DFT results

hexagonal K₆MgO₄ (space group #186) by r2SCAN -> field gradient Vzz (Mg) -0.23 ×10²¹ V/m², field gradient's asymmetry (Mg) 0.00, quadrupole coupling size (Mg) 1.09 MHz, highest NQR line (Mg) 0.328 MHz
triclinic MgCrSF₅ (space group #2) by r2SCAN+U -> field gradient Vzz (Mg) 1.36 ×10²¹ V/m², field gradient's asymmetry (Mg) 0.91, quadrupole coupling size (Mg) 6.54 MHz, highest NQR line (Mg) 1.76 MHz, field gradient Vzz (S) -23.4 ×10²¹ V/m², field gradient's asymmetry (S) 0.50
tetragonal CaCdMnF₆ (space group #102) by r2SCAN+U -> field gradient Vzz (Mn) 2.57 ×10²¹ V/m², field gradient's asymmetry (Mn) 0.24, quadrupole coupling size (Mn) 20.5 MHz, highest NQR line (Mn) 6.07 MHz
hexagonal CsYSeS (space group #186) by r2SCAN+rVV10 -> field gradient Vzz (Cs) -16.8 ×10²¹ V/m², field gradient's asymmetry (Cs) 0.00, quadrupole coupling size (Cs) 1.39 MHz, highest NQR line (Cs) 0.299 MHz, field gradient Vzz (Y) 1.99 ×10²¹ V/m², field gradient's asymmetry (Y) 0.00